Computed values

At the HSE06+D3 level, CSe<sub>2</sub> (space group Pnma) shows a unit-cell edge length a of 9.280 Å, a unit-cell edge length b of 7.162 Å, a lattice parameter c of 6.049 Å, a mass density of 2.808 g/cm^3, a nearest-neighbor distance averaged over all atoms of 1.688 Å and a shortest C nearest-neighbour distance of 1.688 Å.
At the OFR2 level, ThBi intermetallic (space group R-3m) shows a density of states within about 0.2 eV of the Fermi energy of 1.094 states/eV per atom and a mean Fermi speed of 5.231 10⁵ m/s.
At the DFT (PBEsol) level, Au<sub>3</sub>Ag<sub>4</sub> intermetallic (space group Immm) (+2.25% strain applied along the [100] axis) shows a cell volume per atom of 16.8 Å3/atom.
According to DFT (r2SCAN), CoPtAs (space group F-43m) has a cell volume per atom of 15.3 Å3/atom.
At the hybrid DFT (HSE06) level, Ti<sub>3</sub>WO<sub>8</sub> (titanium tungsten oxide) (space group Immm) shows a formation enthalpy of -2.82 eV/atom.
At the HSE06+D3 level, ordered In<sub>0.875</sub>Ga<sub>0.125</sub>Se<sub>0.5</sub>S<sub>0.5</sub> (space group P3m1) (under 1 GPa) shows a unit-cell edge length a of 3.884 Å, a lattice parameter c of 32.80 Å, a mass density of 5.105 g/cm^3, a nearest-neighbor distance averaged over all atoms of 2.547 Å, a shortest Se nearest-neighbour distance of 2.600 Å and a maximum first-shell bond length around selenium of 2.603 Å.
At the DFT (LDA) level, Li<sub>3</sub>BiSe<sub>4</sub> (lithium bismuth selenide) (space group Cmmm) shows a computed energy band gap of 0.00 eV.
According to BEEF-vdW, BaNb<sub>3</sub>O<sub>8</sub> (barium niobium oxide) (space group P2<sub>1</sub>/m) (remark: doubtful: it includes the strain energy of another functional's geometry) has a formation enthalpy of -2.76 eV/atom.